Simulation summary

Compound; Symmetry; Functional; per-atom electron population of the occupied Zr(4d) states; Centroid of the occupied Zr 4d PDOS (EF = 0) [eV]; per-atom electron population of the occupied Ag(4d) states; Centroid of the occupied Ag 4d PDOS (EF = 0) [eV]; per-atom electron population of the occupied C(2p) states; Centroid of the occupied C 2p PDOS (EF = 0) [eV]
orthorhombic Zr₃AgC; Cmcm; r2SCAN; 3.0; -1.92; 9.7; -5.39; 3.3; -3.10